rhombohedral LaGaO3 (space group R-3c), +2.4% uniaxial strain along [1-100] | GGA-PBEsol | energy relative to the unstrained cell 4.576 meV/atom | uniaxial stress, positive in tension 5.236 GPa
Sr4Te3 (space group R-3m), uniaxial [11-20] strain of -1% | HSE | energy relative to the unstrained cell 0.494 meV/atom | uniaxial stress, positive in tension -0.388 GPa
Sc2InN3 (space group P-3m1), uniaxial [0001] strain of -0.5% | PET-OMat-S (machine-learned potential) | energy relative to the unstrained cell 0.303 meV/atom | uniaxial stress, positive in tension -1.576 GPa
Mg2CdZn2Se5 (space group R3m), +1% (0001) biaxial strain | GGA-PBEsol | energy relative to the unstrained cell 1.480 meV/atom | mean in-plane stress, positive in tension 0.942 GPa
zinc-blende BP (space group F-43m), -1% uniaxial strain along [110] | PET-MAD-S 1.6 (machine-learned potential) | energy relative to the unstrained cell 1.325 meV/atom | uniaxial stress, positive in tension -3.736 GPa
ScInAl2N4 (space group C2/m), +1.6% biaxial strain in (100), no Poisson relaxation | r²SCAN | energy relative to the unstrained cell 8.819 meV/atom | mean in-plane stress, positive in tension 8.790 GPa
BaRh2GeAs (space group I4mm), +3% biaxial strain in (001), no Poisson relaxation | MACE-MPA-0 (machine-learned potential) | energy relative to the unstrained cell 20.65 meV/atom | mean in-plane stress, positive in tension 4.588 GPa
Ba2Zn4Bi3P (space group C222), -1.5% (001) biaxial strain | PET-MAD-S 1.6 (machine-learned potential) (remark: doubtful: it relaxed to a cell whose proportions differ from the given one's by over 8%) | energy relative to the unstrained cell 3.103 meV/atom | mean in-plane stress, positive in tension -1.235 GPa